Simulation summary

We ran PBEsol on a free-standing 0.58 nm diameter [111] nanowire of Pt (space group Fm-3m) (12 atoms per repeat, 300 K, current along the wire) (remark: not checked against measurements; its moments gain little, and may vanish with more k-points) and found that its ballistic conductance for a Fermi level shift of -0.2 eV is 5.31 G₀, its ballistic conductance for a Fermi level shift of -0.1 eV is 5.37 G₀, its ballistic conductance for a Fermi level shift of +0.1 eV is 4.53 G₀ and its ballistic conductance for a Fermi level shift of +0.2 eV is 4.73 G₀.

When MoOI2 on Si-precovered Mo(110) (14.3 Si/nm²) (1.12 nm² of surface per periodic cell) is calculated with r2SCAN+rVV10//rev-vdW-DF2 (remark: the same calculation in rev-vdW-DF2 missed its lab check on clean surfaces; the surface itself rearranges; an adsorbed state may be short-lived), the coverage-induced change in adsorption energy from the clean surface (positive if weaker) is 2.62 eV.